[MACE-MPA-0 (machine-learned potential)] ScGeSbTe₄ (Cmme, #67), biaxially strained by -0.8% in the (001) plane: strain-induced change in total energy = 0.879 meV atom⁻¹, avg. in-plane stress (+ = tension) = -0.581 GPa
[EAM (force field)] σ-Ta₂Al (P4₂/mnm, #136), uniaxial strain ε = +1% along [110]: strain-induced change in total energy = 0.756 meV atom⁻¹, longitudinal stress in uniaxial tension (+) or compression (−) = 1.329 GPa
[DFT-PBEsol] tetragonal BaTiO₃ (P4mm, #99), biaxially strained by +1.5% in the (100) plane: strain-induced change in total energy = 3.980 meV atom⁻¹, avg. in-plane stress (+ = tension) = 3.215 GPa
[PET-OMat-S (machine-learned potential)] V4CN3 (Pm-3m), -3.6% uniaxial strain along [001], other dimensions held: strain-induced change in total energy = 24.72 meV atom⁻¹, longitudinal stress in uniaxial tension (+) or compression (−) = -26.45 GPa
[DFT (r2SCAN)] ThHg₂ (P6₃/mmc, #194), biaxially strained by -2.4% in the (101̄0) plane (remark: doubtful): strain-induced change in total energy = 12.14 meV atom⁻¹
[DFT-PBE] cubic GaAs, shear strain of +4.5% between the [110] and [001] directions: strain-induced change in total energy = 7.617 meV atom⁻¹, τ = 2.278 GPa
[PET-MAD-S 1.6 (machine-learned potential)] Sc2Te3, sheet, +2% uniaxial strain along a shortest lattice vector, other dimensions held: strain-induced change in total energy = 2.622 meV atom⁻¹, uniaxial stress (tension positive) = 1.376 N/m
[DFT-PBEsol] KLaSn₂O₆ (P4/mmm, #123), biaxially strained by +1% in the (001) plane: strain-induced change in total energy = 2.374 meV atom⁻¹, avg. in-plane stress (+ = tension) = 3.038 GPa
[PET-OMat-S (machine-learned potential)] ZrSnSe4, sheet, +2% biaxial strain in its plane: strain-induced change in total energy = 6.773 meV atom⁻¹, average in-plane stress σ_2D (+ tensile, − compressive) = 1.205 N/m
[MACE-MPA-0 (machine-learned potential)] PdRuCo₈ (P2/m, #10), biaxially strained by -3% in the (010) plane: strain-induced change in total energy = 26.63 meV atom⁻¹, avg. in-plane stress (+ = tension) = -12.51 GPa
[DFT-PBE] Ta₃NbO₁₀ (Pm, #6), shear strain of +3% between the [100] and [001] directions: strain-induced change in total energy = 2.234 meV atom⁻¹, τ = 1.677 GPa
[GFN1-xTB (tight binding)] Al₂Ga₂P₃As (Pm, #6), uniaxial strain ε = +1.6% along [100]: strain-induced change in total energy = 2.204 meV atom⁻¹, longitudinal stress in uniaxial tension (+) or compression (−) = 1.973 GPa